Calculated properties

crystal; symmetry; theory; magnetic moment per atom [μB/atom]
RbCd2Bi2; I4/mmm; r2SCAN+rVV10; 0.0
AcBr2Cl; Cmcm; r2SCAN+rVV10; 0.0
TlPb2Te2Br; No. 139; r2SCAN+rVV10; 0.0
rubidium thallium tungsten oxide RbTlWO4; No. 5; r²SCAN; 0.0